DFT results

At the DD-RSH-CAM level, fluorine in an interstitial position in galena (lead(II) sulfide) (remark: a lower state may be missing; this method missed its lab check) shows a most positive stable charge state of 0.00 e and a lowest value of q among the stable charge states of -1 e.
According to r²SCAN with HSE06 band edges, aluminum incorporated on the zinc sublattice in ordered Mg0.125Zn0.875Se (F-43m, cubic) (ordered alloy, 24g site, CN = 4 (Se), mean bond 2.46 Å) (remark: this method missed its lab check) has a most positive stable charge state of 1 e and a lowest value of q among the stable charge states of 0.00 e.
According to HSE06, interstitial Co in 2H-MoSe2 (P63/mmc) (remark: a lower state may be missing; this method missed its lab check) has a most positive stable charge state of 1 e.
At the HSE06 level, sodium in an interstitial position in ordered AlSb0.125As0.875 (F-43m, cubic) (alloy with an ordered atomic arrangement) (remark: a lower state may be missing; this method missed its lab check) shows a most positive stable charge state of 1 e and a lowest value of q among the stable charge states of 0.00 e.